Simulation summary

MgO (Fm-3m), B on Mg's site next to Ti on Mg's site, charge -1, spin 1, about Cs symmetry
functional: DD-PBE0 on HSE06 geometries
sum of B atomic spin populations: 0.36 electrons
sum of Mg atomic spin populations: 0.04 electrons
sum of O atomic spin populations: 0.27 electrons
sum of Ti atomic spin populations: 1.33 electrons

c-BN, Ni at the B position (NiB), net charge 0, spin state S = 3/2, defect symmetry ~Td
functional: DD-PBE0 on HSE06 geometries
sum of B atomic spin populations: 0.06 electrons
sum of N atomic spin populations: 1.13 electrons
sum of Ni atomic spin populations: 1.81 electrons